compound & space group & system & functional & average volume per atom [Å³ per atom] \\
\hline
monoclinic B4LuY3 & Cm, No. 8 & -1.6% equibiaxial strain in (001) & DFT-PBEsol & 17.0 \\
BeZn3SeTe2S & Pmm2 & - & r2SCAN+D3(BJ) & 22.8 \\